Task: estimate the TM result for I_{Se} in NiAs-type SeTi (1/18 substitution) (remark: doubtful: it includes the strain energy of another functional's geometry).
Answer: substitution energy 2.20 eV

Q: What does HSE06 hybrid DFT give for Nb_{Ta} (site 2 of 3) in RhTa₅ (space group P4/mmm) (1/20 substitution)?
A: The DOS within ~0.4 eV of E_F is 0.650 states/eV per atom.

Task: estimate the PET-MAD-S 1.6 (machine-learned potential) result for InMgSc₃ (space group Cmcm).
Answer: E_form -0.27 eV/atom

Q: What does r2SCAN meta-GGA give for HfZrTi2N4 (space group R-3m)?
A: The DOS within ~0.4 eV of E_F is 0.380 states/eV per atom.